Simulation summary

Ga-Zn-O in the amorphous phase (Ga:Zn at. ratio 5:1), Ga atom (with a share of the trapped electrons; neighbours O at 1.84, 1.92 and 1.98 Å; nearest metal Ga at 2.40 Å; 1.66 Å from the defect) at an O vacancy holding one H (charge -1; as H on metal; the missing O was bonded to 3 Ga; nearest metals Ga at 1.6 Å, Ga at 1.7 Å, Ga at 2.1 Å, Ga at 3.2 Å and Ga at 3.6 Å) by r2SCAN ΔSCF (remark: not checked against measurements; a learned potential made the glass; metals trap two of the electrons; without the cell's charged background, about 0.2 eV higher per unit of positive charge) → XPS chemical shift ΔE<sub>b</sub> of the Ga 2p level relative to its mean in the defect-free film -0.22 eV
In-Ga-O in the amorphous phase (In:Ga at. ratio 1:5), nearest metal to an H on metal at an O vacancy holding two H (charge 0) by HSE06 ΔSCF on r2SCAN geometries (remark: not checked against measurements; a learned potential made the glass; some sites include a lasting rearrangement of the glass) → mean shift in Ga 2p core-electron binding energy (ΔCEBE) across 16 sites where the atom is gallium, measured from that element's average in the defect-free film -0.29 eV, Ga 2p binding energy minus its mean value in the defect-free film (minimum over 16 Ga sites) -0.90 eV, shift in Ga 2p core-electron binding energy (ΔCEBE) from the Ga average of the film without defects, maximum of 16 gallium sites 0.29 eV, 1σ spread of the Ga 2p core-level binding-energy shift over 16 sites where that atom is Ga 0.35 eV, ΔE<sub>B</sub>(Ga 2p) averaged over the 5 sites with a first coordination shell of 3 O and 1 H, measured from the mean Ga value in the film without defects -0.17 eV, ΔE<sub>B</sub>(Ga 2p) averaged over the 10 sites with a first coordination shell of 4 O and 1 H, measured from the mean Ga value in the film without defects -0.33 eV
Ga-Zn-O in the amorphous phase (Ga:Zn at. ratio 2:1), Ga atom (neighbours O at 1.81, 1.86 and 1.86 Å; H at 1.69 Å; nearest metal Ga at 3.01 Å; 1.69 Å from the defect) at an O vacancy holding one H (charge +1; as H on metal; the missing O was bonded to 3 Ga; nearest metals Ga at 1.8 Å, Ga at 1.9 Å, Ga at 2.8 Å, Ga at 3.5 Å and Ga at 3.7 Å) by HSE06 ΔSCF on r2SCAN geometries (remark: not checked against measurements; a learned potential made the glass; includes a lasting rearrangement of the glass; without the cell's charged background, about 0.2 eV higher per unit of positive charge) → XPS chemical shift ΔE<sub>b</sub> of the Ga 2p level relative to its mean in the defect-free film 0.67 eV
glassy Ga<sub>2</sub>O<sub>3</sub>, Ga atom (with a share of the trapped electrons; neighbours O at 1.87, 1.87 and 1.92 Å; nearest metal Ga at 2.33 Å; 2.49 Å from the defect) at interstitial H (charge -1; as a hydroxyl; nearest metals Ga at 2.5 Å, Ga at 2.5 Å, Ga at 2.8 Å, Ga at 2.9 Å and Ga at 3.1 Å) by HSE06 ΔSCF on r2SCAN geometries (remark: not checked against measurements; a learned potential made the glass; metals trap two of the electrons; without the cell's charged background, about 0.2 eV higher per unit of positive charge) → XPS chemical shift ΔE<sub>b</sub> of the Ga 2p level relative to its mean in the defect-free film -0.66 eV